{"compound": "tetragonal ordered Sc0.625In0.375N", "space_group": "P4mm", "system": "substitutional S impurity at the N site (SN) (site 8 of 8), S doping level: 12.5%", "method": "DFT-HSE06", "computed gap between filled and empty levels [eV]": 0.000}